- Cr3Si-type Ti3Pt(211) surface: r2SCAN+rVV10 work function 3.78 eV
- Sc4HfN5(103) surface (Immm): DFT (LDA) work function 2.86 eV
- TaV3C (Pnma), (105) surface: DFT-PBEsol work function 4.43 eV
- La3Pt8Ga3 (Pnnm), (110) surface: r2SCAN+rVV10 work function 4.07 eV
- KZrS2 (R-3m), (10-14) surface: DFT-r2SCAN work function 2.69 eV
- Ta6Mo(100) surface (C2/m): r2SCAN+rVV10 work function 4.22 eV
- Zr2SeS2(100) surface (Fddd): DFT-r2SCAN work function 3.99 eV
- UWC2(111) surface (Pnma): DFT-r2SCAN work function 3.58 eV
- CdZr4N3(10-10) surface (P63/mmc): DFT-r2SCAN work function 3.12 eV
- WFeB(112) surface (Pnma): DFT-r2SCAN work function 4.72 eV
- FeCo3Al2(103) surface (P4/mmm): DFT-r2SCAN work function 4.89 eV
- GaTi3N2(10-10) surface (P63/mmc): DFT-r2SCAN work function 3.57 eV
- TiNbB4(10-12) surface (P6/mmm): r2SCAN+rVV10 work function 4.50 eV
- Y5Si4 (P41212), (103) surface: DFT-r2SCAN work function 3.23 eV
- Fe2Co3Ge (Immm), (001) surface: DFT-r2SCAN work function 4.67 eV
- BaAg3Te3(21-31) surface (P63/m): DFT-r2SCAN work function 4.88 eV
- Ir3Si2(10-12) surface (P-3m1): DFT (LDA) work function 5.43 eV
- Sr3Rh2Sn7(021) surface (Cmmm): DFT-r2SCAN work function 3.00 eV
- Ho3AlN (Pm-3m), (210) surface: DFT-r2SCAN work function 3.23 eV
- HfNiSi(112) surface (Pnma), nonmagnetic calculation: DFT-r2SCAN work function 4.29 eV
- Rh2Ge3(20-21) surface (P63/mmc): DFT-r2SCAN work function 4.62 eV
- Fe2Al (P-3m1), (10-11) surface: DFT-r2SCAN work function 4.05 eV
- Sc6TcPd5(010) surface (Cmmm): DFT-r2SCAN work function 3.79 eV
- C40 tantalum disilicide(10-10) surface: DFT-r2SCAN work function 4.02 eV; vs experiment: TaSi2 (P6222): work function 4.71 eV (298 K)